First-principles data

According to r2SCAN with spin–orbit coupling, KCO2N3 (space group P21/c) has an energy separation of the spin-split valence bands of 0.00 meV, a spin-splitting coefficient αVB of 0.00 eV Å, a SOC-induced conduction-band spin splitting of 0.00 meV and a spin-splitting coefficient αCB of 0.00 eV Å. According to r²SCAN, hexagonal Tc6PdPt (space group P-6m2) has an optical reflectivity R at 450 nm of 69 %, an optical reflectivity R at 550 nm of 65 %, an optical reflectivity R at 633 nm of 64 % and an optical reflectivity R at 650 nm of 64 %. At the r2SCAN+rVV10 level, monoclinic GeI2O6F2 (space group P2_1) shows a convex hull distance ΔE_hull of 0.0 meV per atom, a cohesive energy of 3.42 eV atom⁻¹, a ρ_calc of 5.25 g cm⁻³ and a formation energy with SOC of -1.055 eV atom⁻¹. At the r2SCAN+rVV10 level, rhombohedral Rb4CeSc3Te8 (space group R-3m) shows a Rb 4p electron count per atom (filled states) of 6.0, a band center ε_4p − E_VBM of occupied Rb states of -12.13 eV, a Ce 5d electron count per atom (filled states) of 1.9, a Ce 4f electron count per atom (filled states) of 1.2, a band center ε_4f − E_VBM of occupied Ce states of -0.17 eV and a Sc 3d electron count per atom (filled states) of 1.6. According to r²SCAN, monoclinic CuIrS2 (space group P2/m) has a calculated minimum direct energy gap of 0.37 eV and a calculated electronic band gap Eg with SOC included of 0.26 eV. At the HSE06 level, trigonal PdZrTe2 (space group P3m1) shows a calculated electronic band gap of 0.53 eV. At the r²SCAN level, tetragonal MgNbRu2 (space group P4/mmm) shows an average Bader volume of Mg of 4.9 Å3, an average Bader volume of Nb of 13.4 Å3 and an average Bader volume of Ru of 21.1 Å3. According to r2SCAN+rVV10, tetragonal Ba2Al (space group I4/mmm) has a 400–700 nm absorption cross section per volume of a sphere in water in the small-particle limit of 34 μm²/μm³ and a 700–1350 nm absorption cross section per volume of a sphere in water in the small-particle limit of 8.9 μm²/μm³. According to r²SCAN, 119Sn Mössbauer spectroscopy of tetragonal In10GaSn4 (space group I4/m) has a Sn IS vs. CaSnO3 or SnO2 of 2.30 mm/s, a Sn quadrupole splitting of 0.10 mm/s, a principal component of the electric field gradient at the tin site of -1.21 ×10²¹ V/m² and a (Vxx − Vyy)/Vzz at the Sn site of 0.10. At the r2SCAN+U level, LiHf2VF11 (space group C2/m) shows a conduction-band effective mass of 7.20 m_0. According to r²SCAN, G-phase Hf6Ni16Si7 has an imaginary part of the interband dielectric function at 3 eV of 13 and an imaginary part of the interband dielectric function at 5 eV of 8.2. According to r2SCAN with spin–orbit coupling, monoclinic AgCuGeSe3 (space group Cc) has a r2SCAN band gap with spin-orbit coupling of 0.06 eV. At the r²SCAN level, tetragonal LiNdTiO4 (space group P4/nmm) shows a DOS effective mass md* of the conduction band of 2.4 m_0, an effective density of states in the conduction band at 300 K of 9.6e+19 cm^-3, an energy separation between the two lowest conduction bands of 0.00 eV, an effective mass of holes of 3.9 m_0, a hole DOS mass mdh of 12 m_0 and an effective density of states in the valence band at 300 K of 9.8e+20 cm^-3. At the r²SCAN level, hexagonal Zr9Mo4Pd (space group P6_3/mmc) shows a maximum ρλ over the transport axes of 23.6 ×10⁻¹⁶ Ω m². At the r²SCAN level, cubic Y12Zn6Sn (space group Im-3) shows a partial DOS of Y 4d states at EF per eV and Y atom of 0.77, a partial DOS of Zn 3d states at EF per eV and Zn atom of 0.009, a partial DOS of Sn 5s states at EF per eV and Sn atom of 0.005 and a partial DOS of Sn 5p states at EF per eV and Sn atom of 0.060. According to r2SCAN+rVV10, monoclinic La3GaSb (space group P2_1/m) has a net magnetic moment μ of 0.31 μB/atom. At the r²SCAN level, tetragonal Mg2PtAg (space group P4/mmm) shows a density of states at the Fermi level with spin-orbit coupling of 0.36 per eV per atom. According to r2SCAN+U, Ni3TiSn2(PO4)6 (space group R3) has a modulus of the Ni atomic spin moment with SO coupling of 1.71 μB and a total spin moment (SOC included) of 2.00 μB per formula unit. According to r²SCAN, tetragonal BaPd4Ge4 (space group I4/m) has an imaginary part of the interband dielectric function at 0.5 eV of 27, an imaginary part of the interband dielectric function at 0.75 eV of 33, an imaginary part of the interband dielectric function at 1 eV of 36, an imaginary part of the interband dielectric function at 1.25 eV of 38, an imaginary part of the interband dielectric function at 1.5 eV of 37 and an imaginary part of the interband dielectric function at 2 eV of 22. According to r²SCAN, tetragonal NdGdCu2O2S2 (space group P4mm) (remark: 4f levels left out) has a convex hull distance ΔE_hull of 14 meV per atom, a ρ_calc of 6.86 g cm⁻³ and a net moment μ_net not counting the neodymium 4f electrons of 0.00 μB per formula unit. According to r²SCAN, tetragonal Sr2IrZn3Ge4 (space group P-4m2) has an imaginary part of the interband dielectric function at 3 eV of 9.6 and an imaginary part of the interband dielectric function at 5 eV of 8.5. According to r²SCAN, tetragonal Ca2AuAl7 (space group P-4m2) has an imaginary part of the interband dielectric function at 0.5 eV of 28, an imaginary part of the interband dielectric function at 0.75 eV of 40, an imaginary part of the interband dielectric function at 1 eV of 36, an imaginary part of the interband dielectric function at 1.25 eV of 27, an imaginary part of the interband dielectric function at 1.5 eV of 28 and an imaginary part of the interband dielectric function at 2 eV of 32. According to r²SCAN, hexagonal Mg3PtIn3Ge2 (space group P-62m) has a D(EF) of 0.15 per eV per atom. At the r²SCAN level, cubic ScAgZnGa (space group F-43m) shows a mean atomic volume of 16.9 Å³/atom.